First-principles data

RbNiI3 in P63/mmc was studied in r²SCAN, where its largest spin moment on one atom equals 1.414 μB.

Sn₄Ga₃Eu₃ in #220 was studied in PBE+U, where its largest spin moment on one atom equals 6.740 μB.

A sheet of VSe₂ (on the lattice of NbSe2) was studied in GGA-PBE, where its largest spin moment on one atom equals 0.971 μB.

Within PBEsol0, Sr₂GeMnO₆ in #164 (remark: not the ground state) is found to have a largest spin moment on one atom of 2.609 μB.

Within r²SCAN, Mn₂Cs₃F₉ in #194 is found to have a largest spin moment on one atom of 3.770 μB.

Within rev-vdW-DF2, As₂FeAlO₆ in #25 is found to have a largest spin moment on one atom of 3.828 μB.

Within GGA-PBE, Co₂Ti₃SiP₂ in #63 is found to have a largest spin moment on one atom of 0.000 μB.

Within r²SCAN, NiSr₂Ge₂O₇ in #18 is found to have a largest spin moment on one atom of 1.690 μB.

Within PBE+U, SnNi₂Eu₂ in #127 is found to have a largest spin moment on one atom of 6.750 μB.

Within r²SCAN, Co₂Sr₄O₇ in #64 is found to have a largest spin moment on one atom of 1.840 μB.

Within r²SCAN, V₂MnMg₂O₈ in #15 is found to have a largest spin moment on one atom of 4.410 μB.

Mn₅LaSr₄O₁₅ in #12 was studied in r²SCAN, where its largest spin moment on one atom equals 3.060 μB.

Within PBE+U, TaCrO₄ in #31 (spins ferromagnetic) is found to have a largest spin moment on one atom of 3.013 μB.

AlGa₆Co₁₆Zr₆ in #225 was studied in GGA-PBE, where its largest spin moment on one atom equals 0.460 μB.

Within r²SCAN, BiV₃Ag₂O₈ in #13 is found to have a largest spin moment on one atom of 1.760 μB.

Within PBE+U, NiCaRb₂F₆ in #166 is found to have a largest spin moment on one atom of 1.850 μB.

CoGdCa₃O₆ in #167 was studied in PBE+U, where its largest spin moment on one atom equals 6.840 μB.

Within PBE+D3(BJ), BiPrTe₂Cl₂ in #99 (+1% uniaxial strain along [110]) is found to have a largest spin moment on one atom of 1.937 μB.

Within PBE+U, a sheet of VSSe (-0.5% biaxial strain in its plane) is found to have a largest spin moment on one atom of 1.302 μB, an energy relative to the unstrained cell of 0.522 meV/atom and a mean in-plane stress, positive in tension of -0.496 N/m.

A sheet of CuCl2 (+1.5% uniaxial strain in its plane, at right angles to a shortest lattice vector) was studied in GGA-PBE, where its largest spin moment on one atom equals 0.058 μB, its energy relative to the unstrained cell equals -0.332 meV/atom and its uniaxial stress, positive in tension equals 0.046 N/m.

A sheet of CrPSe₄ (+2.4% biaxial strain in its plane) was studied in GGA-PBEsol, where its largest spin moment on one atom equals 2.696 μB, its energy relative to the unstrained cell equals 7.870 meV/atom and its mean in-plane stress, positive in tension equals 1.439 N/m.

Nd₂S₂Te in #164 was studied in HSEsol, where its largest spin moment on one atom equals 2.855 μB.

Ba4VTaO8 in C2/m was studied in PBE+U, where its largest spin moment on one atom equals 1.760 μB.

FeCuMgF₆ in #150 was studied in PBE+U, where its largest spin moment on one atom equals 4.330 μB.

Within GGA-PBE, NiFeO₂ in #12 (+2% biaxial strain in the (100) plane, other dimensions held) is found to have a largest spin moment on one atom of 3.385 μB, an energy relative to the unstrained cell of 7.124 meV/atom and a mean in-plane stress, positive in tension of 6.545 GPa.

Within GGA-PBE, Al₂FeLa₃O₉ in #123 (at 8 GPa) (remark: doubtful: the k-mesh, or the interpolation on it, may be too coarse) is found to have a largest spin moment on one atom of 2.127 μB.

A sheet of CrVCl₆ (-0.5% uniaxial strain in its plane, at right angles to a shortest lattice vector) was studied in HSE, where its largest spin moment on one atom equals 2.952 μB.

MoMnN₂ in #187 (+2% biaxial strain in the (11-20) plane) was studied in HSEsol, where its largest spin moment on one atom equals 3.804 μB.

Within GGA-PBEsol, FePt in Pm-3m (on the lattice of FeCo) is found to have a largest spin moment on one atom of 2.040 μB. As measured, unstrained FePt (CuAuI type, P4/mmm) has an ordered moment of 2.8 μB (for Fe, 300 K, ordered, moment parallel to c, neutron diffraction).

Within r²SCAN, LiNiGe3O8 in Pc is found to have a largest spin moment on one atom of 1.990 μB.

Within WC, CuCoLa₂Sb₄ in #115 (-1.5% biaxial strain in the (001) plane) (remark: doubtful) is found to have a largest spin moment on one atom of 0.963 μB.

Within r²SCAN, VCdAg₂F₇ in #74 is found to have a largest spin moment on one atom of 1.860 μB.